Crystal	Theory	Result
protonolysis reaction Nb(OH)F4(g) + H2O(g) → Nb(OH)2F3(g) + HF(g)	ωB97X-D3(BJ)	new Nb–O bond length in the first product 1.87 angstrom; Mayer bond order of the new Nb-O bond in the first product 1.05; net atomic charge of Nb in the first product by Hirshfeld partitioning 1.10 e; length of the newly formed H–F bond in the second product 0.93 angstrom; Mayer bond order (MBO) of the newly formed H–F bond in the second product 0.97
protonolysis reaction Nb(CH3O)5(g) + HCOOH(g) → Nb(CH3O)4(HCOO)(g) + CH3OH(g)	ωB97X-D3(BJ)	length of the first reactant's niobium–oxygen bond undergoing reaction 1.90 angstrom; Mayer bond order of the reacting Nb-O bond in the first reactant 0.96; q_Hirshfeld(Nb) in the first reactant 1.00 e; length of the reacting H–O bond in the second reactant 0.97 angstrom; H–O Mayer bond order in the second reactant (reacting bond) 0.95